First-principles data

With optB88-vdW//rev-vdW-DF2, we obtain for the reaction Ir(MeCp)(chd)* → Ir(chd)* + (MeCp)* on Ir(211) precovered with 7.7 CO per nm² (1.82 nm² cell, chd: 1,3-cyclohexadiene) (remark: the same calculation in rev-vdW-DF2 missed its lab check on clean surfaces' barriers; it binds differently on the clean surface) an E_TS(covered) − E_TS(clean), both relative to the gas phase of 2.45 eV.